Tb2Co2I [P63/mmc] was studied in r²SCAN, where its volume per atom equals 23 A^3/atom. Al8CO4N4 [P3] was studied in r²SCAN, where its volume per atom equals 11 A^3/atom.